crystal	case	functional	pre-kick Br-Hf surface-attachment bond length [Å]	Bader effective charge of the struck bromine atom before momentum transfer [e]	mean Bader charge on the bonded Hf neighbors before the kick [e]
initially bare monoclinic HfO2(-111), then modified (O replaced by 2 Br: 3.1 per nm²)	recoil ejection of Br from the surface, kick along the outward normal to the Br atom, which has 1 Br-Hf bond to the surface and is outermost, 1.31 nm² cell at 0 K	DFT (r2SCAN)	2.57	-0.64	2.58